formula & space group & case & functional & remark & result \\
\hline
CsErCdTe3 & Cmcm & self-trapped hole & r2SCAN+rVV10 & no self-trapped carrier was found & stabilisation energy of the self-trapped state 0.00 eV \\
Ba2ZnN2 & I4/mmm & small electron polaron & r2SCAN & no self-trapped carrier was found & stabilisation energy of the self-trapped state 0.00 eV \\
MgHgZn2S4 & I-42m & small electron polaron & r2SCAN & no self-trapped carrier was found & stabilisation energy of the self-trapped state 0.00 eV \\
InTe (indium monotelluride) & R3m & small electron polaron & r2SCAN+rVV10 & no self-trapped carrier was found & stabilisation energy of the self-trapped state 0.00 eV \\
BaTe (barium telluride) & P6_3/mmc & self-trapped hole (STH) & r2SCAN+rVV10 & no self-trapped carrier was found & stabilisation energy of the self-trapped state 0.00 eV \\
SrCa4P8 & C2/m & self-trapped electron & r2SCAN & no self-trapped carrier was found & stabilisation energy of the self-trapped state 0.00 eV \\
Te3SeO8 & P-1 & self-trapped hole (STH) & r2SCAN+rVV10 & - & stabilisation energy of the self-trapped state 0.55 eV; height of the level above the top of the valence band 1.45 eV; lattice distortion energy 0.90 eV; hopping activation energy Ea 0.55 eV \\
Ag2SnTeS2 & Imm2 & self-trapped hole & r2SCAN+rVV10 & no self-trapped carrier was found & stabilisation energy of the self-trapped state 0.00 eV \\
CaMgGe2O6 & C2/c & self-trapped electron & r2SCAN & no self-trapped carrier was found & stabilisation energy of the self-trapped state 0.00 eV \\
rock-salt scandium nitride & Fm-3m & self-trapped hole (STH) & r2SCAN & no self-trapped carrier was found & stabilisation energy of the self-trapped state 0.00 eV \\
Cd5TeS4 & I-4m2 & self-trapped hole (STH) & r2SCAN+rVV10 & no self-trapped carrier was found & stabilisation energy of the self-trapped state 0.00 eV \\
Mg2VN3 & Cmc2_1 & small electron polaron & r2SCAN & - & stabilisation energy of the self-trapped state 0.04 eV; Ec − Et 0.47 eV; lattice distortion energy 0.43 eV \\
Ca2ZrO4 & Pbam & self-trapped hole (STH) & r2SCAN & - & stabilisation energy of the self-trapped state 0.45 eV; height of the level above the top of the valence band 1.52 eV; lattice distortion energy 1.07 eV; hopping activation energy Ea 0.06 eV \\
YSeF (yttrium fluoroselenide) & P2_1/m & self-trapped hole (STH) & r2SCAN & no self-trapped carrier was found & stabilisation energy of the self-trapped state 0.00 eV \\
Ba2ScSbO6 & Fm-3m & self-trapped hole (STH) & r2SCAN & - & stabilisation energy of the self-trapped state 0.27 eV; height of the level above the top of the valence band 1.08 eV; lattice distortion energy 0.81 eV; hopping activation energy Ea 0.08 eV \\
CdZn4Te4S & Imm2 & small electron polaron & r2SCAN+rVV10 & no self-trapped carrier was found & stabilisation energy of the self-trapped state 0.00 eV \\